Simulation summary

At the spin-polarized r²SCAN+rVV10 on geometries relaxed without spin level, the Pt(111)/w-Al0.67Sc0.33N(0001)/Pt(111) capacitor in short circuit (8 cation planes thick, ordered alloy with zigzag chains of the rarer cation, fcc Pt strained to fit the film, abrupt single-domain model, polarized from bottom to top, with one N vacancy in the layer of cation plane 4 from the bottom, one per 55 Å², neutral cell) (remark: not checked against measurements) shows a ΔE_vac (ref. N2, 0 K, uncorrected) of 4.09 eV. According to RPBE on r²SCAN+rVV10 geometries, the Al(111)/w-Al0.67Sc0.33N(0001)/Al(111) capacitor in short circuit (8 cation planes thick, ordered alloy with zigzag chains of the rarer cation, fcc Al strained to fit the film, abrupt single-domain model, polarized from bottom to top, with one N vacancy in the outermost layer at the top interface, one per 55 Å², neutral cell) (remark: not checked against measurements; an electrode reconstructed) has a ΔE_vac (ref. N2, 0 K, uncorrected) of 3.02 eV. At the RPBE on r²SCAN+rVV10 geometries level, the Mo(110)/w-Al0.67Sc0.33N(0001)/Mo(110) capacitor in short circuit (8 cation planes thick, ordered alloy with zigzag chains of the rarer cation, bcc Mo strained to fit the film, abrupt single-domain model, polarized from bottom to top, with one N vacancy in the layer of cation plane 7 from the bottom, one per 83 Å², neutral cell) (remark: not checked against measurements; includes a slide or shear of the stack) shows a ΔE_vac (ref. N2, 0 K, uncorrected) of 3.37 eV.